{"compound": "tetragonal LiTi2", "space_group": "No. 139", "method": "HSE", "heat of formation [eV/atom]": 0.14}
{"compound": "Sc2ZrZnCu2Al3", "space_group": "Amm2", "method": "HSE", "heat of formation [eV/atom]": -0.43}
{"compound": "RuPb2", "space_group": "I4/mcm", "method": "SevenNet-l3i5 (machine-learned potential)", "heat of formation [eV/atom]": 0.16}
{"compound": "SrPtZn2Si", "space_group": "I4mm", "method": "PET-OMAD-S (machine-learned potential)", "heat of formation [eV/atom]": -0.54}
{"compound": "CsClF6", "space_group": "R-3m", "method": "DFT-LDA", "heat of formation [eV/atom]": -1.51}
{"compound": "rhombohedral RhKTe2", "space_group": "No. 166", "method": "PET-OMat-S (machine-learned potential)", "heat of formation [eV/atom]": -0.62}
{"compound": "orthorhombic Nb2WCN2", "space_group": "No. 38", "method": "r²SCAN", "heat of formation [eV/atom]": -0.88}
{"compound": "cubic AgPt7", "space_group": "No. 225", "method": "PET-OMat-S (machine-learned potential)", "heat of formation [eV/atom]": -0.01}
{"compound": "rhombohedral Sb2GaP3", "space_group": "No. 146", "method": "GGA-PBEsol", "heat of formation [eV/atom]": 0.16}
{"compound": "rhombohedral Cd3HgS3Te", "space_group": "No. 160", "method": "HSE", "remark": "doubtful: it includes the strain energy of another functional's geometry", "heat of formation [eV/atom]": -0.60}
{"compound": "orthorhombic BiCa2Sb2", "space_group": "No. 71", "method": "TM", "remark": "doubtful: it includes the strain energy of another functional's geometry", "heat of formation [eV/atom]": -0.75}
{"compound": "tetragonal CdCuAgSiTe4", "space_group": "No. 82", "method": "r²SCAN", "heat of formation [eV/atom]": -0.23}
{"compound": "Be4IrIn", "space_group": "F-43m", "method": "r²SCAN", "heat of formation [eV/atom]": -0.28}
{"compound": "rhombohedral ZnSeSC2O6F6", "space_group": "No. 146", "method": "HSE06+D3(BJ)", "heat of formation [eV/atom]": -1.36}
{"compound": "tetragonal CoLi2Ba2O2Se2", "space_group": "No. 139", "method": "rVV10", "remark": "doubtful: it includes the strain energy of another functional's geometry", "heat of formation [eV/atom]": -1.75}
{"compound": "orthorhombic CuIr4Ta3", "space_group": "No. 47", "method": "r2SCAN+SOC", "heat of formation [eV/atom]": -0.50}